First-principles data

With r2SCAN+rVV10, we obtain for InSe glass (atomic ratio In:Se = 13:87) (remark: a learned potential made the glass; its conductivities tend to be high) a 300 K min. thermal conductivity (Cahill-Pohl) of 0.26 W m-1 K-1, a high-temperature limit of the Cahill-Pohl minimum thermal conductivity of 0.26 W m-1 K-1, a compressional wave velocity of 2.18 km/s and a transverse sound velocity of 1.16 km/s.
Calculations on amorphous C46Si24H19N11 at 2.777 g/cm³ with r2SCAN+rVV10 (remark: a learned potential made the glass; this method failed its lab check; its conductivities tend to be low) yield a vibrational thermal conductivity at 600 K in the Allen–Feldman model of 1.55 W m-1 K-1.